Calculated properties

a first-layer C_Si antisite with one dangling bond and three C nearest neighbors close to the SiO2 interface on the polar surfaces of 4H-SiC (model 4) (0.9 Å into the 4H-SiC from interface 1, the Si face, (0001), of 4H-SiC against SiO2, total charge 0, reaction: C• + H2 → C-H + H) was studied in HSE06 + transition-state theory with a kT/h prefactor (remark: one path at one site in one model; this method missed its lab check), where its log10 k_f (k_f in s⁻¹, ZPE-corrected) at 125 °C equals 7.1 and its log10 k_f (k_f in s⁻¹, ZPE-corrected) at 400 °C equals 9.7.
a Si dangling bond (backed by three O) near the interface of SiO2 on Si(001) (model 2) (2.6 Å into the amorphous SiO2 from interface 1, total charge 0, reaction: Si-H + H2O → Si-OH + H2) was studied in HISS + transition-state theory with a kT/h prefactor (remark: one path at one site in one model; not checked against measurements), where its log10 k_f (k_f in s⁻¹, ZPE-corrected) at 125 °C equals -9.9 and its log10 k_f (k_f in s⁻¹, ZPE-corrected) at 400 °C equals -0.3.
a near-interface Si dangling bond with three O back-bonds at SiO2/Si-strained Si0.75Ge0.25(001) (3.6 Å into the amorphous SiO2 from interface 2, total charge 0, reaction: Si-H + H2O → Si-OH + H2) was studied in HISS + transition-state theory with a kT/h prefactor (remark: one path at one site in one model; an end point may not be fully relaxed; the path dips below its start; not checked against measurements), where its log10 k_f (k_f in s⁻¹, ZPE-corrected) at 125 °C equals -6.7 and its log10 k_f (k_f in s⁻¹, ZPE-corrected) at 400 °C equals 1.5.
silicon dangling bond with two Si neighbors and one O neighbor, near the interface of a HfO2/SiO2 bilayer on Si(001) (0.5 Å into the Si from interface 4, the lower (001) face of Si against SiO2, total charge +1, reaction: Si-H + H in a bond of the channel → bare Si + H2) was studied in HSE06 + transition-state theory with a kT/h prefactor (remark: one path at one site in one model; this method missed its lab check), where its log10 k_f (k_f in s⁻¹, ZPE-corrected) at 125 °C equals -1.6, its log10 k_f (k_f in s⁻¹, ZPE-corrected) at 400 °C equals 4.5, its decadic logarithm of the ZPVE-corrected rate constant of the reverse reaction in s⁻¹ at 125 °C equals 2.6 and its decadic logarithm of the ZPVE-corrected rate constant of the reverse reaction in s⁻¹ at 400 °C equals 7.1.